compound	space group	system	measured	method	remark	result
rhombohedral ordered AlP₀.₅As₀.₅	R3m, No. 160	-	-	DFT-HSE06	-	calculated band gap 2.1 eV
trigonal titanium tungsten niobium sulfide TiW₂NbS₈	P3m1, No. 156	+2% biaxial strain in the (0001) plane, other dimensions held	-	DFT-PBE	-	density of states within about 0.4 eV of the Fermi energy 0.306 states/eV per atom
rhombohedral indium tungsten arsenide InWAs₃	R3̄c, No. 167	-	-	PET-MAD-S 1.6 (machine-learned potential)	-	formation energy per atom 0.2 eV/atom
wurtzite HgTe	P6₃mc, No. 186	+1.5% biaxial strain in the (11-20) plane, other dimensions held	unstrained HgTe (zincblende, F-43m): band gap = 0.0 eV (298 K, zero-gap, direct)	DFT-PBE	-	calculated band gap 0.0 eV
monoclinic titanium niobium chromium nitride Ti₂Nb₃CrN₆	Cm, No. 8	-	-	WC	-	density of states within about 0.4 eV of the Fermi energy 0.494 states/eV per atom; spin polarization near the Fermi level 8.32 %; highest spin moment of any atom 2.236 Bohr magnetons
cubic Ru-Cu-Al compound RuCu₂Al	Fm3̄m, No. 225	on the lattice of ZrCu2Al	-	PET-OMat-S (machine-learned potential)	without LO-TO splitting	highest Γ-point phonon frequency 185 cm-1
MnPdNiIn	F-43m	-	-	revTPSS	-	total magnetic moment per atom 1.1 μB/atom
orthorhombic tungsten molybdenum oxide WMoO₅	Amm2, No. 38	+1.2% biaxial strain in the (001) plane	-	DFT (LDA)	-	density of states within about 0.2 eV of the Fermi energy 0.318 states/eV per atom; strain energy 6.856 meV atom⁻¹; mean in-plane stress σ∥ (positive = tensile) 6.843 GPa
RbZn2AsSe	I-4m2	-	-	DFT-PBE	-	formation energy per atom -0.4 eV/atom
trigonal Al₂NP	P3m1, No. 156	-	-	SevenNet-l3i5 (machine-learned potential)	-	GH 37.26 GPa; polycrystalline Young's modulus (Hill) 100.1 GPa; elastic stiffness coefficient c11 158.9 GPa; elastic stiffness coefficient c12 87.94 GPa; elastic stiffness coefficient c13 66.61 GPa; elastic stiffness coefficient c33 201.3 GPa
tetragonal Mg-Pb compound MgPb	P4/mmm, No. 123	+3.6% biaxial strain in the (001) plane	-	PBE+D3(BJ)	-	calculated band gap 0.0 eV
orthorhombic ordered Si₀.₅Ge₀.₅	Imm2, No. 44	-	Si0.5Ge0.5 (alloy, amorphous): optical gap = 1.43 eV (film, hydrogenated a-Si,Ge:H, about 50 at.% Ge, magnetron sputtered, Tauc plot)	DFT-HSE06	-	calculated band gap 1.0 eV
Mg5ZnO6	C2/m	+1.5% shear strain between [001] and [010]	-	rigid-ion Morse (force field)	-	strain energy 0.632 meV atom⁻¹; shear stress 1.430 GPa
V3CrO8	C2/m	-1.5% biaxial strain in the (100) plane	-	PET-OMat-S (machine-learned potential)	-	volume 10 A^3/atom
trigonal ordered BiTe₀.₅Se₀.₅	P3m1, No. 156	-	-	SevenNet-0+D3(BJ) (machine-learned potential)	-	GH 14.05 GPa; polycrystalline Young's modulus (Hill) 38.15 GPa; elastic stiffness coefficient c11 65.35 GPa; elastic stiffness coefficient c12 31.53 GPa; elastic stiffness coefficient c13 37.77 GPa; elastic stiffness coefficient c33 58.06 GPa
Sn2AsPCl2	-	sheet	-	DFT-r2SCAN	-	me* 0.13 mₑ